Simulation summary

GaICl4 [C2] by r²SCAN => V$_{zz}$(I) 205.84 10²¹ V/m², asymmetry parameter of the electric field gradient at the iodine site 0.00, highest ¹²⁷I NQR frequency 1027.3 MHz
KBa$_4$B$_3$P$_6$ [Im$\bar{3}$m] by r²SCAN => calculated E$_{gap}$ 1.8 eV
ScMgNiIn [F$\bar{4}$3m] by r²SCAN => density ρ 5.84 g/cm³, E$_{coh}$ per atom 3.50 eV atom⁻¹, density of states at the Fermi level 0.253 per eV per atom
WO$_2$ [P6$_3$/mmc] by r2SCAN+U => calculated smallest direct gap 1.93 eV